The (010) surface of V9W in P21/m (8.4 Å film) was studied in HSE, where its DOS within ~0.2 eV of EF equals 0.882 states/eV per atom. Within optB88-vdW, Ca4GeTeSe4 in No. 87 (remark: doubtful: it includes the strain energy of another functional's geometry) is found to have an excess enthalpy over a mechanical mixture of I4 Ca4GeSe5 and I4 Ca4GeTe5 of 4.428 meV atom⁻¹. Selenium on the chlorine site (site 2 of 2) in nickel dichloride in No. 186 (substitution level 1/16) was studied in MGGAC, where its total spin magnetic moment of the cell equals 14.99 Bohr magnetons and its highest spin moment of any atom equals 1.639 Bohr magnetons. Within r2SCAN+rVV10, the LiRaFeF6 (11-20) surface in No. 149 (10.6 Å thick layer) is found to have a magnetic moment of 0.6 Bohr magnetons per atom. Indium on the tin site in Pb8Sn2S5Se5 in No. 2 (substitution level 1/4) was studied in GAM (remark: doubtful: it includes the strain energy of another functional's geometry), where its substitution energy E_sub equals 0.5 eV. A neutral Ge-on-Ta antisite (6-fold site) in Ti3Ta3Ge4 in C2 (30-atom cell) was studied in N12, where its DOS within ~0.4 eV of EF equals 0.506 states/eV per atom. Within vdW-DF-cx, the (110) surface of TiNb2C2 in C2/c (17.8 Å film) (remark: doubtful: it includes the strain energy of another functional's geometry) is found to have a γ_surf of 3.6 J m-2. Pb2HgSnTe3Se in Pm was studied in HSE (remark: doubtful: it includes the strain energy of another functional's geometry), where its E_form equals -0.3 eV atom⁻¹. The neutral oxygen vacancy in LaIrSbO6 in No. 149 (27-atom simulation cell, with respect to the elemental phases) was studied in r2SCAN+D3(BJ), where its E_f equals 3.4 eV. Within mBEEF, chlorine on the sulfur site (site 2 of 2) in Y4GaAsS2 in No. 10 (substitution level 1/8) is found to have a DOS within ~0.4 eV of EF of 0.273 states/eV per atom. Within GGA-PBEsol, the MgTaNi2 (110) surface in No. 123 (8.7 Å thick layer) is found to have a WF of 4.2 eV. Manganese on the magnesium site (4-fold site) in Mg2Mo3O8 in No. 186 (substitution level 1/4) was studied in GGA-PBEsol (remark: doubtful: the cells may differ in a second way, such as a distortion that only some of them made, so their differences needn't come from the stated change), where its substitution energy E_sub equals 2.3 eV. The (10-10) surface of Ir2B3 in P63/mmc (5.4 Å film) was studied in HSE (remark: doubtful: it includes the strain energy of another functional's geometry), where its γ_surf equals 1.6 J m-2. Neutral boron in an interstitial position in LaScNi10 in No. 47 (24-atom simulation cell, with respect to the elemental phases) was studied in r2SCAN+rVV10 (remark: doubtful: it includes the strain energy of another functional's geometry), where its E_f equals 0.5 eV. SrNiCu2 in No. 166 was studied in GGA-PBEsol, where its Debye temperature (elastic) equals 285.4 K. the Ag4Al3 (11-20) surface in No. 166 (4.3 Å thick layer) was studied in PET-OMat-S (machine-learned potential), where its γ_surf equals 0.9 J m-2.